DFT results

WS2 in R-3m
functional: DD-r2SCANH with spin-orbit coupling
calculated band gap: 1.74 eV
expt.: WS2 (phase not stated): band gap 1.35 eV (298 K, bulk)

sodium gold telluride (Na3AuTe2) in Ibam
functional: DD-r2SCANH with spin-orbit coupling
calculated band gap: 3.43 eV

K2PtP2 in Cmcm
functional: DD-r2SCANH with spin-orbit coupling
calculated band gap: 1.27 eV

AuSbTe in P3m1
functional: r2SCAN+rVV10
calculated band gap: 0.00 eV